Calculated properties

Formula  Space group  Case  Functional  Remark  Result
Pt1 Sb5 Ti10  I422, tetragonal  point defect V_Ti^0 (6-fold site), calculated in a cell of 32 atoms  DFT (r2SCAN)  -  mean outward shift of the defect site's first shell of neighbours -0.121 Å; largest shift of a host atom 0.190 Å
Cu4 Ni1 Pt4  I4/mmm, tetragonal  -  PET-OMat-S (machine-learned potential)  -  elastic constant C44 82.68 GPa; Poisson's ratio (Hill average) 0.366; longitudinal speed of sound in a polycrystal 4.218 km/s; transverse speed of sound in a polycrystal 1.939 km/s; elastic Debye temperature 272.7 K
Cs2 K2 O4 Os1  C2/m, monoclinic  (010) surface plane, d_slab = 6.4 Å  DFT (PBEsol)  -  net moment 0.22 μB/atom
As3 Mn7 P1  Amm2, orthorhombic  -  DFT (PBEsol)  -  volume 12.8 Å³/atom
Co1 Rh1  C2/m, monoclinic  (001) surface plane, d_slab = 4.3 Å  DFT (r2SCAN)  -  work function 4.72 eV
Pt1 S2 Sn1 Te2  P3m1, trigonal  -  rVV10  doubtful: it relaxed to a cell whose proportions differ from the given one's by over 8%  energy of formation -0.39 eV/atom
Co5 Fe9 Mn2  P4/mmm, tetragonal  -  DFT (r2SCAN)  -  density of states within about 0.4 eV of the Fermi level 0.508 states/eV per atom; spin polarisation near the Fermi level -38.02 %; largest spin moment on one atom 3.232 μB
Al4 Ca2 La1 Si4 Y1  C2/m, monoclinic  -  SevenNet-0 (machine-learned potential)  -  bulk modulus 54 GPa
layered hexagonal MgMoN2  -  point defect Lu_Mo, site fraction 1/8  hybrid DFT (HSE06)  -  calculated gap between filled and empty levels 0.000 eV
Cu4Zn2TiGeS8  Pm  -  M05-2X  -  calculated band gap 5.06 eV
Ru1 Sn1  Pm-3m, cubic  -  optB88-vdW  -  calculated band gap 0.00 eV
Rh1 Ru5  C2/m, monoclinic  -  MACE-MPA-0 (machine-learned potential)  -  energy of formation 0.00 eV/atom
La5 Pb3 S1  P63/mcm, hexagonal  -  HSEsol  -  density of states within about 0.4 eV of the Fermi level 0.497 states/eV per atom
Be1 Br4 Cu2  I-42m, tetragonal  point defect Se_Br, site fraction 1/20  DFT (PBEsol)  -  substitution energy 1.26 eV
In3Ga2Te5  C2/m  Fe substituting for Ga, 1 in 6  DFT (PBEsol)  -  lattice constant a 7.298 Å; lattice constant b 4.216 Å; lattice constant c 17.64 Å; mean distance from the doped site to its 6 nearest neighbours 2.696 Å; change in volume per atom -1.490 %
In1 Y4 Zn3  R-3m, rhombohedral  point defect Al_In, site fraction 1/4  BEEF-vdW  -  density of states within about 0.4 eV of the Fermi level 0.827 states/eV per atom
Mo2 Nb3 Ta1 W6  Immm, orthorhombic  -  DFT (r2SCAN)  -  density of states within about 0.4 eV of the Fermi level 0.465 states/eV per atom; shear modulus (Hill average) 113.6 GPa; Young's modulus (Hill average) 298.3 GPa; energy of mixing from NbW2Mo and NbW2Ta in the Immm structure -6.305 meV/atom; Poisson's ratio (Hill average) 0.313; longitudinal speed of sound in a polycrystal 5.311 km/s
Ag1 Ca1 F4  I4/mcm, tetragonal  point defect Br_F, site fraction 1/16  DFT (PBEsol)  doubtful: it relaxed to a cell whose proportions differ from the given one's by over 8%  density of states within about 0.4 eV of the Fermi level 0.431 states/eV per atom
Ga4 Nb2 Ti1  I4/mmm, tetragonal  (101) surface plane, d_slab = 4.2 Å  PBEsol+DMFT  -  largest lasting moment of a d shell in the paramagnet 0.280 μB; largest instantaneous moment of a d shell 1.762 μB; mass enhancement of the quasiparticles 1.161
Al1 Ga4 P2 Sb3  Cm, monoclinic  -  DFT (PBEsol)  -  calculated gap between filled and empty levels 0.000 eV
As1 Nb2 Ni1  P21/m, monoclinic  (010) surface plane, d_slab = 3.6 Å  SevenNet-0 (machine-learned potential)  -  surface energy 1.89 J/m2
Ag5 Pt7  P2/m, monoclinic  point defect Au_Ag (next to 5 Ag and 7 Pt), site fraction 1/10  hybrid DFT (HSE06)  -  substitution energy -0.06 eV
F1 Ir1 S1  P3m1, trigonal  -  HSE06+D3(BJ)  -  calculated smallest direct gap 3.177 eV
Bi2 Hf3 P2 Ti1  P3m1, trigonal  (11-20) surface plane, d_slab = 7.5 Å  DFT (r2SCAN)  -  work function 4.16 eV